Calculated properties

- Al2O3/Al0.25Ga0.75N(0001), O vacancy (charge 0; 2.9 Å into the amorphous Al2O3 from the interface at the N face (000-1) of Al0.25Ga0.75N; nearest its centre are Al at 1.5 Å, Al at 1.5 Å and Al at 2.2 Å) in a stack: PBEsol on HSE06 geometries (remark: atoms' shifts narrowly missed their lab check; one small model of the interface; the glass has partly ordered) change in Al 2p binding energy on introducing the defect (initial-state model, 2-atom average at 1.5 Å from the defect centre) -0.17 eV, initial-state contribution to the defect-induced Al 2p binding-energy shift of an atom 2.2 Å from the defect's center -0.06 eV, defect-induced O 1s XPS binding energy shift in the initial-state approximation for the one atom of the lower-valued of 2 types located 2.4 Å from the center of the defect 0.11 eV, defect-induced initial-state O 1s binding-energy shift for one atom 2.4 Å from the defect center (higher-valued of 2 site types at that distance) 0.41 eV, initial-state contribution to the defect-induced O 1s binding-energy shift of an atom 2.6 Å from the defect's center 0.33 eV, initial-state contribution to the defect-induced O 1s binding-energy shift of an atom 2.7 Å from the defect's center -0.06 eV
- non-crystalline ZrO2 layer over a non-crystalline Al2O3 underlayer, O vacancy (charge +2; 0.3 Å into the amorphous Al2O3 from the interface; nearest its centre are O at 0.2 Å, Al at 1.7 Å and Zr at 2.1 Å) in a stack: PBEsol on HSE06 geometries (remark: atoms' shifts narrowly missed their lab check; one small model of the interface; includes a wider rearrangement of the stack; atoms move off their sites; the defect has rebonded away from its first site) initial-state contribution to the defect-induced Al 2p binding-energy shift of an atom 3.3 Å from the defect's center 0.21 eV, initial-state contribution to the defect-induced O 1s binding-energy shift of an atom 3.4 Å from the defect's center 0.18 eV, initial-state contribution to the defect-induced O 1s binding-energy shift of an atom 3.5 Å from the defect's center 0.19 eV, initial-state contribution to the defect-induced Zr 3d binding-energy shift of an atom 3.5 Å from the defect's center 0.02 eV
- Al2O3/GaN(0001), O vacancy (charge 0; 4.8 Å into the amorphous Al2O3 from the interface at the Ga face (0001) of GaN; nearest its centre are Al at 1.5 Å, Al at 1.6 Å and Al at 1.9 Å) in a stack: PBEsol on HSE06 geometries (remark: atoms' shifts narrowly missed their lab check; one small model of the interface; the glass has partly ordered) initial-state contribution to the defect-induced Al 2p binding-energy shift of an atom 1.5 Å from the defect's center 0.18 eV, initial-state contribution to the defect-induced Al 2p binding-energy shift of an atom 1.6 Å from the defect's center -0.13 eV, initial-state contribution to the defect-induced Al 2p binding-energy shift of an atom 1.9 Å from the defect's center -0.01 eV, initial-state contribution to the defect-induced O 1s binding-energy shift of an atom 2.1 Å from the defect's center 1.05 eV, initial-state contribution to the defect-induced O 1s binding-energy shift of an atom 2.4 Å from the defect's center 0.21 eV, initial-state contribution to the defect-induced O 1s binding-energy shift of an atom 2.7 Å from the defect's center -0.07 eV
- orthorhombic Hf0.5Zr0.5O2(100) film on an amorphous Al2O3 substrate, interstitial H (charge -1; 2.3 Å into the amorphous Al2O3 from the interface; nearest its centre are H at 0.0 Å, Al at 1.7 Å and Al at 1.7 Å) in a stack: PBEsol on HSE06 geometries (remark: atoms' shifts narrowly missed their lab check; one small model of the interface; the alloy is an ordered stand-in; includes a wider rearrangement of the stack; atoms move off their sites) initial-state contribution to the defect-induced Al 2p binding-energy shift of an atom 3.1 Å from the defect's center -0.17 eV, defect-induced Al 2p XPS binding energy shift in the initial-state approximation for the one atom of the lower-valued of 2 types located 3.3 Å from the center of the defect -0.43 eV, defect-induced initial-state Al 2p binding-energy shift for one atom 3.3 Å from the defect center (higher-valued of 2 site types at that distance) -0.11 eV, initial-state contribution to the defect-induced O 1s binding-energy shift of an atom 3.4 Å from the defect's center -0.15 eV
- non-crystalline Al2O3 layer over a non-crystalline InGaZnO4 underlayer, Cu on Ga's site with added H (charge 0; spin moment 1 μB; 1.6 Å into the amorphous InGaZnO4 from the interface; nearest its centre are O at 1.0 Å, H at 1.3 Å and Cu at 1.3 Å) in a stack: PBEsol on HSE06 geometries (remark: atoms' shifts narrowly missed their lab check; one small model of the interface) initial-state contribution to the defect-induced Al 2p binding-energy shift of an atom 2.8 Å from the defect's center 0.23 eV, initial-state contribution to the defect-induced O 1s binding-energy shift of an atom 2.9 Å from the defect's center -0.05 eV, initial-state contribution to the defect-induced O 1s binding-energy shift of an atom 3.0 Å from the defect's center -0.11 eV, initial-state contribution to the defect-induced In 3d binding-energy shift of an atom 3.1 Å from the defect's center -0.05 eV, initial-state contribution to the defect-induced O 1s binding-energy shift of an atom 3.1 Å from the defect's center 0.01 eV, initial-state contribution to the defect-induced Ga 2p binding-energy shift of an atom 3.1 Å from the defect's center -0.17 eV
- amorphous Al2O3 between Mo(110) electrodes with 6.2 more O per nm², interstitial H (1.1 Å outside the electrode's outer plane; nearest its centre are H at 0.0 Å, Mo at 1.9 Å and Mo at 2.0 Å) in a stack: PBEsol on r2SCAN geometries (remark: atoms' shifts narrowly missed their lab check; one small model of the interface; the stack has a lower, rebuilt form) initial-state contribution to the defect-induced Al 2p binding-energy shift of an atom 3.4 Å from the defect's center -0.02 eV, initial-state contribution to the defect-induced Al 2p binding-energy shift of an atom 3.6 Å from the defect's center 0.01 eV
- a-Al2O3 between two TiN(001) contacts (5.2 extra O/nm²), Y on Al's site (3.6 Å into the amorphous Al2O3 from the electrode's outer plane; nearest its centre are Y at 0.0 Å, O at 2.2 Å and O at 2.3 Å) in a stack: PBEsol on r2SCAN geometries (remark: atoms' shifts narrowly missed their lab check; one small model of the interface; the stack has a lower, rebuilt form; includes a wider rearrangement of the stack; atoms move off their sites) initial-state contribution to the defect-induced Al 2p binding-energy shift of an atom 3.4 Å from the defect's center 0.02 eV, defect-induced Al 2p XPS binding energy shift in the initial-state approximation for the one atom of the lower-valued of 2 types located 3.5 Å from the center of the defect -0.10 eV, defect-induced initial-state Al 2p binding-energy shift for one atom 3.5 Å from the defect center (higher-valued of 2 site types at that distance) 0.68 eV
- amorphous Al2O3 on amorphous SiO2, interstitial H (charge -1; 0.3 Å into the amorphous SiO2 from the interface; nearest its centre are H at 0.0 Å, Al at 1.6 Å and Al at 2.0 Å) in a stack: PBEsol on HSE06 geometries (remark: atoms' shifts narrowly missed their lab check; one small model of the interface; includes a wider rearrangement of the stack; atoms move off their sites) initial-state contribution to the defect-induced Al 2p binding-energy shift of an atom 1.6 Å from the defect's center -0.98 eV, initial-state contribution to the defect-induced Al 2p binding-energy shift of an atom 2.0 Å from the defect's center -0.41 eV, defect-induced O 1s XPS binding energy shift in the initial-state approximation for the one atom of the lower-valued of 2 types located 2.5 Å from the center of the defect -1.34 eV, defect-induced initial-state O 1s binding-energy shift for one atom 2.5 Å from the defect center (higher-valued of 2 site types at that distance) -0.77 eV, initial-state contribution to the defect-induced O 1s binding-energy shift of an atom 2.6 Å from the defect's center -0.38 eV, defect-induced O 1s XPS binding energy shift in the initial-state approximation for the one atom of the lower-valued of 2 types located 2.7 Å from the center of the defect -0.99 eV
- amorphous Al2O3 on amorphous InGaZn4O7, O vacancy with added 2 H (charge +2; 1.4 Å into the amorphous Al2O3 from the interface; nearest its centre are Al at 1.3 Å, O at 1.4 Å and O at 1.5 Å) in a stack: PBEsol on HSE06 geometries (remark: atoms' shifts narrowly missed their lab check; one small model of the interface; includes a wider rearrangement of the stack) initial-state contribution to the defect-induced Al 2p binding-energy shift of an atom 1.3 Å from the defect's center 1.03 eV, initial-state contribution to the defect-induced O 1s binding-energy shift of an atom 1.4 Å from the defect's center 1.67 eV, initial-state contribution to the defect-induced O 1s binding-energy shift of an atom 1.5 Å from the defect's center 0.85 eV, initial-state contribution to the defect-induced Zn 2p binding-energy shift of an atom 2.2 Å from the defect's center 1.08 eV, initial-state contribution to the defect-induced Al 2p binding-energy shift of an atom 2.4 Å from the defect's center 0.71 eV, initial-state contribution to the defect-induced Al 2p binding-energy shift of an atom 2.8 Å from the defect's center 0.94 eV
- Al2O3 on cation-terminated In0.5Ga0.5As(001), O vacancy (charge +2; 4.5 Å into the amorphous Al2O3 from the interface; nearest its centre are O at 1.6 Å, Al at 2.1 Å and Al at 2.2 Å) in a stack: PBEsol on HSE06 geometries (remark: atoms' shifts narrowly missed their lab check; one small model of the interface; the alloy is an ordered stand-in) initial-state contribution to the defect-induced Al 2p binding-energy shift of an atom 2.7 Å from the defect's center 0.79 eV, initial-state contribution to the defect-induced O 1s binding-energy shift of an atom 2.7 Å from the defect's center 1.13 eV, initial-state contribution to the defect-induced O 1s binding-energy shift of an atom 2.8 Å from the defect's center 0.82 eV, initial-state contribution to the defect-induced O 1s binding-energy shift of an atom 2.9 Å from the defect's center 1.41 eV, initial-state contribution to the defect-induced Al 2p binding-energy shift of an atom 3.0 Å from the defect's center 0.93 eV, initial-state contribution to the defect-induced Al 2p binding-energy shift of an atom 3.1 Å from the defect's center 0.73 eV